At the DFT-r2SCAN level, an O atom (bonded to 2 Ga and 1 Zn; 3.45 Å from the defect) at interstitial H (charge -1; as H on metal; nearest metals Zn at 1.6 Å, Ga at 1.9 Å, Zn at 2.7 Å, Zn at 3.0 Å and Zn at 3.6 Å) in amorphous InGaZnO4 (remark: such values missed their lab check; a learned potential made the glass; usually not the lowest form at this charge) shows a ¹⁷O QCC (C_Q) of 3.75 MHz and an EFG tensor asymmetry of 0.37.